DFT results

* Mn₂AlSi in P4/mmm, (110) surface plane, 4.1 Å slab: HISS E_vac − EF 4.42 eV
* Ca₄AgCuN₂ in Amm2, (110) surface plane, 7.1 Å slab: r²SCAN E_vac − EF 3.41 eV